{"compound": "InS (indium sulfide)", "space_group": "No. 139", "system": "at 1 gigapascals", "method": "HSE06 hybrid DFT", "cell parameter a [Å]": 3.961, "c-axis lattice parameter [Å]": 11.17, "ρ [g/cm³]": 5.568, "mean nearest-neighbour (NN) spacing [Å]": 2.503, "d_min(S–first shell) [Å]": 2.503, "distance from sulfur to the furthest atom in its first coordination sphere [Å]": 2.818, "experiment": "InS (orthorhombic, Pnnm) at ambient pressure: density = 5.2 g/cm³ (298 K)"}
{"compound": "Mn3Pt2Fe3 intermetallic", "space_group": "No. 166", "system": "at 1.5 gigapascals", "method": "HISS", "remark": "not the ground state; doubtful: the run may have ended in a false, metastable or unconverged electronic or spin state", "average DOS within approximately ±0.2 eV of the Fermi level [states/eV per atom]": 0.204, "spin polarization around the Fermi energy [%]": 14.13, "maximum site-projected spin moment [μ_B]": 4.025}
{"compound": "MgZr2N (magnesium zirconium nitride)", "space_group": "No. 12", "method": "HSE06 hybrid DFT", "calculated VBM–CBM gap [eV]": 0.00}
{"compound": "Mg4Sn3S7 (magnesium tin sulfide)", "space_group": "No. 44", "system": "at 1.5 gigapascals", "method": "HSE06 hybrid DFT", "calculated minimum direct energy gap [eV]": 1.061}
{"compound": "NbVBr6", "space_group": "Fm-3m", "system": "at 3 GPa", "method": "vdW-DF", "average DOS within approximately ±0.2 eV of the Fermi level [states/eV per atom]": 0.531, "spin polarization around the Fermi energy [%]": -69.17, "maximum site-projected spin moment [μ_B]": 2.537}
{"compound": "Cu2HgGeSe3Te", "space_group": "No. 8", "system": "+2.4% uniaxial deformation along [010]", "method": "PET-MAD-S 1.6 (machine-learned potential)", "strain energy per atom [meV per atom]": 2.446, "tension-positive uniaxial stress [GPa]": 1.325}
{"compound": "Co3Al2 intermetallic", "space_group": "No. 123", "method": "PBEsol+SOC", "total magnetic moment per atom [μB/atom]": 0.40}
{"compound": "Rh5Ag intermetallic", "space_group": "No. 65", "method": "DFT (PBEsol)", "remark": "without LO-TO splitting", "highest-frequency Γ mode without LO–TO splitting [cm-1]": 236}
{"compound": "AsNS2Cl6", "space_group": "No. 71", "method": "PET-OMAD-S+D3(BJ) (machine-learned potential)", "heat of formation [eV atom⁻¹]": -0.34}
{"compound": "TiPt5P (titanium platinum phosphide)", "space_group": "No. 123", "method": "DFT-LDA", "remark": "doubtful: it includes the strain energy of another functional's geometry", "heat of formation [eV atom⁻¹]": -0.69}
{"compound": "BaAl2HfO6 (barium aluminum hafnium oxide)", "space_group": "No. 148", "method": "MACE-MPA-0+D3(BJ) (machine-learned potential)", "remark": "without LO-TO splitting", "highest-frequency Γ mode without LO–TO splitting [cm-1]": 636}
{"compound": "Ag4CuAuNb2Te8", "space_group": "No. 119", "system": "at 3 gigapascals", "method": "revPBE0", "calculated VBM–CBM gap [eV]": 2.27}